r2SCAN0 run on spinel GeCu2O4 (space group I41/amd), niobium incorporated on the copper sublattice, 1 in 8 finished: calculated energy gap between occupied and unoccupied states = 2.162 eV, net magnetic moment of the simulation cell (spin only) = 0.000 Bohr magnetons, maximum local spin moment = 0.818 Bohr magnetons